DFT results

cubic GaAs, substitutional O on the As site, charge 0, spin 1/2, about C3v symmetry, nucleus: As with 4 Ga at 2.45 to 2.46 Å, 6.21 Å from the atom with the most spin, mean of 3 alike | HSE06 (remark: this charge is never the stable one) | quadrupole coupling eQVzz/h of ⁷⁵As -1.39 MHz | net spin on the atom (in its Voronoi cell) 0.017 electrons | net s spin on the atom (in its PAW sphere) 0.003 electrons | net p spin on the atom (in its PAW sphere) 0.008 electrons